Calculated properties

crystal  symmetry  case  functional  remark  result
interstitially incorporated Ge close to where the HfO₂/SiO₂ stack meets a strained Si₀.₇₅Ge₀.₂₅(001) layer pseudomorphic to Si  -  2.3 Å into the amorphous SiO2 from interface 4, the lower (001) face of Si0.75Ge0.25 against SiO2, bonded to 3 O at charge +2, bonded to 1 H + 1 O + 1 Si at charge 0  r2SCAN  one site in one model; the defect moves or rebonds away from this site; the same calculation in HSE06 missed its lab check  disproportionation energy U_eff for 2 D^q → D^(q+1) + D^(q−1), q = +1 -0.70 eV
third transition state in the aqueous cleavage of the Sn-O bond of Sn(OH)3-OIn(OH)2(H2O) (a cluster model of an oxide of In, Ga, Zn or Sn, such as IGZO or ITO) by H3PO4  -  3 further explicit waters, etchant at 1 mol/L, a path on which the metal first binds the new group; at this point: Sn-O breaks  B3LYP-D4/C-PCM  -  r(Sn–O_leaving) 2.864 Å; unsigned wavenumber of the imaginary mode 140 1/cm
Ta diffusion along the Σ13 (31-40)[0001] symmetric tilt grain boundary in hcp Ru  -  -  r2SCAN  this method missed its lab check  activation energy Q for diffusion parallel to [0001], incl. any defect formation 3.21 eV; activation energy Q for diffusion parallel to [57̄20], incl. any defect formation 3.54 eV
excess carbon atom in a-WN  -  in one cell, at the highest saddle of the easiest endless path, with nearby atoms N 1.37, W 2.01, W 2.02, W 2.32 Å away, without zero-point energy  RPBE on rescaled r²SCAN geometries  not checked against measurements; a lower path may have been missed; for H in metallic glasses such barriers are mostly above the measured ones; a learned potential made the glass  permeation barrier per C atom with respect to diamond 3.41 eV
2H-AlN  -  Be–Hf defect pair (Be_Al–Hf_Al), charge -1, spin 1/2, about C1 symmetry, nucleus: Al with 4 N at 1.87 to 1.90 Å, 3.35 Å from the atom with the most spin  r²SCAN on HSE06 geometries  -  quadrupole coupling constant C_Q(²⁷Al) 2.40 MHz; ∫(ρ↑ − ρ↓) dV over the atom's Voronoi cell 0.013 electrons
amorphous oxide with a metal composition of In:Ga:Zn = 3:1:1  -  In atom (bonded to 5 O; to 6 O without the defect; 2.17 Å from the defect) at an O vacancy (charge +2; the missing O was bonded to 2 In and 2 Zn; nearest metals In at 2.0 Å, In at 2.2 Å, Zn at 2.6 Å, Zn at 2.9 Å and Zn at 3.1 Å)  r2SCAN  such values missed their lab check, which had only other elements; a learned potential made the glass; includes a lasting rearrangement of the glass  QCC C_Q for In-115 107 MHz; asymmetry parameter η of the electric field gradient tensor 0.76
non-crystalline Si₃N₄ with NH₂ and NH, rearranged, then with added HCl at an areal density of 0.9 nm⁻²  -  recoil ejection of Cl from the surface, kick along the outward normal to the Cl atom, which has 1 Cl-Si bond to the surface and lies 0.42 Å below the highest atom, 1.16 nm² cell at 0 K, one trajectory after a recoil of 6.127 eV  r²SCAN molecular dynamics  the fragment may still share charge with the slab where its flight was stopped; a learned potential made the glass  mag. moment on the Cl (atomic spheres, 10.3 fs) 0.00 Bohr magnetons; mag. moment on the Cl (atomic spheres, 19.3 fs) 0.00 Bohr magnetons; mag. moment on the Cl (atomic spheres, 31.3 fs) 0.00 Bohr magnetons; mag. moment on the Cl (atomic spheres, 44.8 fs) 0.00 Bohr magnetons; mag. moment on the Cl (atomic spheres, 59.8 fs) 0.25 Bohr magnetons
reaction of In(OH)₂(H₂O)-OSn(OH)₃ with HF in water breaking the In-O bond (cluster model of an In, Ga, Zn or Sn oxide such as IGZO or ITO)  -  3 further explicit waters, etchant at 1 mol/L, a path on which the metal first binds the new group  LC-ωPBE-D3(BJ)/SMD//B3LYP-D4  this method missed its lab check; the change with temperature is unreliable; the metal has fewer neighbors than in many solids, so may react far more easily than its film; the metal may hold too few waters; ωB97M-V's barriers on metals are below measured ones; forms with a further bridge, which can be much lower, were left out  log10 of the Eyring rate constant per bond (s⁻¹) at 80 °C and 1 M etchant 6.2
Mn-doped 4H-SiC (P6₃mc, 3.0×10²¹ cm⁻³, 6.25% of Si sites substituted)  -  periodic array of neutral dopants, site beside 4 C (quasi-cubic), at the undoped r2SCAN lattice, site symmetry 3m, no spin-orbit coupling  TASK on r²SCAN geometries  not checked against measurements; another form is close in energy, and other methods may prefer it  host-core-aligned shift of the valence band maximum (VBM) with doping -0.175 eV; unfolded weight at the valence band edge E_v 73 %; Mn contribution to the valence band maximum 1.6 %; energy of the minority-spin valence band edge relative to the majority-spin edge 0.007 eV
rhombohedral GeTe  R3m  polar rhombohedral structure, in tension along [10-1-1], other stresses relaxed  r2SCAN  -  σ_true (tension, ε = 1%) 0.36 GPa; σ_true (tension, ε = 2.5%) 0.83 GPa; σ_true (tension, ε = 5%) 1.27 GPa; σ_true (tension, ε = 5.6%) 1.35 GPa; σ_true (tension, ε = 6.2%) 1.41 GPa; σ_true (tension, ε = 6.9%) 1.47 GPa
zinc-blende GaAs  F4̄3m  N–Si defect pair (N_As–Si_As), charge -1, Cs symmetry, local vibrational mode: the 5th highest of 6, mainly a stretch of Ga-Si  r2SCAN  -  KE(defect Si)/KE(mode) 0.77; kinetic energy fraction of the mode localized on a Ga neighbor at 2.41 Å from the defect Si 0.10; squared amplitude of the normalised mass-weighted eigenvector on a Ga atom 2.37 Å from the defect Si, larger of 2 such values 0.05; kinetic energy fraction of the mode localized on the smaller contributor of the 2 Ga neighbors at 2.37 Å from the defect Si 0.05; displacement angle θ relative to ⟨111⟩ (defect Si) 23 degrees
perovskite (BaZrO₃)_8 containing 1 Zr-site Zn and 2 Ba-site La  -  lowest arrangement found, stress-free, space group P1, pseudocubic axes a ≤ b ≤ c  LDA  not checked against measurements; the cell is polar, so this may be a frozen ferroelectric's response; includes local shifts around the defects  ionic polarization P_ion (nominal charges) 7.0 μC cm⁻²
single Pt atom adsorbed at the B step edge (triangular microfacet) of Rh(111)  -  -  transition-state theory on RPBE with PBEsol's prefactor  the same calculation in r2SCAN+rVV10 missed its lab check on barriers; the prefactor is assumed, and may be tenfold off  rate constant k(25 °C) per path for descent of the step by the exchange mechanism 15000 s⁻¹; rate constant k(100 °C) per path for descent of the step by the exchange mechanism 590000 s⁻¹; rate constant k(250 °C) per path for descent of the step by the exchange mechanism 4.1e+07 s⁻¹; rate constant k(400 °C) per path for descent of the step by the exchange mechanism 4.2e+08 s⁻¹
aqueous speciation reaction [MoO(OH)₃(H₂O)] + C₅H₈O₂ = [MoO(C₅H₇O₂)(OH)₂(H₂O)] + H₂O  -  ligand, in any protonation state: acetylacetonate  LC-ωPBE-D3(BJ)/SMD//B3LYP-D4 with no outer waters  not checked against measurements, and ωB97M-V/SMD's mean absolute error on binding constants is 9.3 log units  decimal logarithm of the equilibrium constant K at 25 °C 3.3
F-terminated Si(100)-(2×1) (one F per dimer atom)  -  etch step ClF(g) → Cl (on the site's own Si) + F (on a further Si and a further Si), with the surface's Si-Si parted (the first reaction of ClF near the Si-Si dimer bond of (*Si)2(*SiF)SiF), 1.18 nm² cell  rev-vdW-DF2//r²SCAN+rVV10  not checked against measurements  reaction energy ΔE_r (product relative to isolated reactants) -3.63 eV
monoclinic HfO₂  P2₁/c  Ti–N defect pair (Ti_Hf–Nᵢ), net spin 0 μB at charge +1 and 1 μB at charge 0, in a metastable form at charge 0  r2SCAN  one charge is never the lowest (negative U); the host also self-traps holes; such barriers missed their lab check, and real ones can be far lower  classical hole trapping barrier from configuration-coordinate potential energy curves, defect charge 0 before capture 1.62 eV; Marcus barrier for hole capture in charge state 0 1.52 eV
amorphous Ga2O3  -  O atom (bonded to 4 Ga; 3.60 Å from the defect) at interstitial H (charge -1; as a hydroxyl; nearest metals Ga at 2.4 Å, Ga at 2.5 Å, Ga at 2.7 Å, Ga at 3.3 Å and Ga at 3.3 Å)  r2SCAN  not checked against measurements; a learned potential made the glass; metals trap two of the electrons; includes a lasting rearrangement of the glass; without the cell's charged background, about 0.2 eV higher per unit of positive charge; with the core hole its sign may differ  initial-state O 1s binding energy relative to the average for oxygen in the defect-free film -0.33 eV; ΔE_B(O 1s, initial state) with respect to the same site in the defect-free cell -0.36 eV
Si₃N₄/GaN (polar faces)  -  Si atom (bonded to 3 N at 1.73 to 1.80 Å; 1.7 Å from the defect's centre; 4.5 Å into the amorphous Si3N4 from the interface at the Ga face (0001) of GaN) at an N vacancy (charge 0; spin moment 1 μB; 3.4 Å into the amorphous Si3N4 from the interface at the Ga face (0001) of GaN) in a stack  r²SCAN ΔSCF on HSE06 geometries  atoms' shifts narrowly missed their lab check; one small model of the interface; the mean of any spin-split line; the frozen core made Si's shifts 12% too large in test molecules  change in the same atom's Si 2p binding energy on introducing the defect -0.87 eV
gas-phase BBr₂CH₂CH₃ + Zn(C₂H₅)₂ ligand-exchange product complex before dissociation into BBr(CH₂CH₃)₂ and Zn(C₂H₅)Br  -  singlet  PBE0-D3(BJ)//ωB97X-D3(BJ)  not checked against measurements  298 K enthalpy referenced to the isolated reactants -162.5 kJ/mol
HfZrO₄  Cmmm  Ar interstitial defect (Arᵢ), in the growth that favours it most, with chemical potentials relative to the elements of 0 eV for Ar  r²SCAN with HSE06 band edges  a lower state may be missing; the guest may have taken a host atom's site; not checked against measurements  formation energy at the VBM for charge state +2 2.87 eV
reaction MoH2Cp2* → MoH2(cyclo[CCHCHCHCH])(Cp)* + H* on Mo(110) precovered with 1.7 (Cp) per nm²  -  1.75 nm² cell  harmonic transition-state theory on rev-vdW-DF2  this method missed its lab check on clean surfaces' barriers; an adsorbate's ring lies on the surface, and has nearly left its metal; may be too fast, as any rise to the separated fragments isn't counted  log10 of the rate constant of the forward reaction in s⁻¹ at 200 °C 4.2; log10 of the rate constant of the forward reaction in s⁻¹ at 300 °C 5.8; log10 of the rate constant of the forward reaction in s⁻¹ at 400 °C 6.9
Si DB (Si_3 back-bonded) near SiO₂/Si₀.₇₅Ge₀.₂₅(001), with Si₀.₇₅Ge₀.₂₅ strained to Si  -  0.8 Å into the Si0.75Ge0.25 from interface 2, total charge 0, reaction: Si-H + NH3 → Si-NH2 + H2  HISS  one path at one site in one model; not checked against measurements  activation barrier in the forward direction 1.16 eV; back-reaction barrier, E_b,rev 1.05 eV; ΔE = E_final − E_initial 0.10 eV
gaseous NbMe  -  name: methylniobium  binary-encounter-Bethe (BEB) theory on G0W0 levels//ωB97X-D3(BJ)  not checked against measurements  electron-impact ionisation rate coefficient for Maxwellian electrons at kT = 2 eV 2e-15 m³/s; electron-impact ionisation rate coefficient for Maxwellian electrons at kT = 3 eV 8.9e-15 m³/s; electron-impact ionisation rate coefficient for Maxwellian electrons at kT = 5 eV 3.5e-14 m³/s; electron-impact ionisation rate coefficient for Maxwellian electrons at kT = 10 eV 1.2e-13 m³/s
intermediate formed when WO₂Cl₂ undergoes gas-phase ligand exchange with BBr₃ to yield WO₂BrCl and BBr₂Cl  -  singlet, whose only reacting bonds are the old W-Cl and the new W-Br, off the path  PBE0-D3(BJ)//ωB97X-D3(BJ)  not checked against measurements  298 K enthalpy referenced to the isolated reactants -101.9 kJ/mol
AlH₃Cl(ads) → AlH₃(ads) + Cl(ads) on Al-terminated D023-ZrAl₃(110)  -  -  rev-vdW-DF2  -  d_TS(Al-Cl), breaking bond 3.19 Å; ν_imag of the transition state (magnitude, slab frozen) 60 1/cm; net Bader charge on the adsorbate in the activated complex -1.92 e; ZPE difference between transition state and initial state -0.03 eV
Ga vacancy near the pseudomorphic Al₀.₅Ga₀.₅N/GaN(0001) interface  -  1.6 Å into the GaN from interface 2, the N face, (000-1), of GaN against Al0.5Ga0.5N, at a site bonded to 4 N  HSE06  one site in one model  net magnetic moment (spin only) in charge state -2 1 Bohr magnetons; nearest N–N spacing across the vacancy for q = -2 3.51 Å; largest atomic Hirshfeld spin population, on N, charge state -2 0.75 Bohr magnetons
a-In-Ga-O (cation ratio In:Ga = 1:2)  -  In atom (bonded to 6 O at 2.09 to 2.35 Å), defect-free, quenched sample 3  r2SCAN  such values missed their lab check, which had only other elements; a learned potential made the glass  QCC C_Q for In-115 -166 MHz; asymmetry parameter η of the electric field gradient tensor 0.64
h-BN  P63/mmc  Al on B's site next to O on N's site, at the measured lattice, charge 0, spin 1/2, about Cs symmetry, nucleus: N with 3 B at 1.44 to 1.47 Å, 1.47 Å from the atom with the most spin, mean of 2 alike  r²SCAN on HSE06 geometries  in a test radical the isotropic part was over 25% off the all-electron value  ¹⁴N isotropic hyperfine coupling constant 13.2 MHz; ¹⁴N anisotropic hyperfine constant b (A∥ = a + 2b) 2.79 MHz
α-cristobalite SiO2(101) with 2.4 OSiMe3 and 2.4 OH per nm²  -  F atom (in C4F6; bonded to C; F-C 1.31 Å; one of 3 alike) of reacted hexafluorobutadiene (turned into C5H3F6 (with CH3 from the slab, on Si)), coverage 0.61 per nm²  PBEsol ΔSCF on r²SCAN+rVV10 geometries  not checked against measurements; one of several forms of this termination; other products may be lower  F 1s chemical shift referenced to gas-phase C₄F₆, mean of 6 F bonded to C -1.37 eV
amorphous Ta2O5 with 4.7 OH per nm²  -  C atom (in C4H12HfN2; bonded to 3 H and N; one of 4 alike) of the adsorbed product of the step O-H* + O-Hf(NMe2)3* → (O)2Hf(NMe2)2* + HNMe2 (earlier: Hf(NMe2)4 binds at O-H and loses NMe2 as HNMe2), coverage 0.79 per nm²  HSE06 ΔSCF on r²SCAN+rVV10 geometries  its lab check passed, but had no case like this; one small patch, and a learned potential made the glass; the surface is metastable, as it has a lower form; the product may have lower forms  E_B(C 1s) (adsorbate-free surface E_vac = 0, calibrated to one experimental line) 290.59 eV
4H-SiC  P6₃mc  Al–Mg defect pair (Al_Si–Mg_Si), in its lowest form at each charge  HSE06  the spin is unsure; not checked against measurements  E(0/-1) - E_VBM 0.74 eV; d(E_T − E_V)/dp, 0/-1 level 1 meV/GPa; pressure coefficient of the (0/-1) transition level relative to the conduction band, as depth below the CBM 1 meV/GPa
gaseous TaO(OH)2  -  name: dihydroxooxotantalum  binary-encounter-Bethe (BEB) theory on G0W0 levels//ωB97X-D3(BJ)  not checked against measurements  electron-impact ionisation rate coefficient for Maxwellian electrons at kT = 2 eV 3.3e-16 m³/s; electron-impact ionisation rate coefficient for Maxwellian electrons at kT = 3 eV 2.4e-15 m³/s; electron-impact ionisation rate coefficient for Maxwellian electrons at kT = 5 eV 1.4e-14 m³/s; electron-impact ionisation rate coefficient for Maxwellian electrons at kT = 10 eV 7.1e-14 m³/s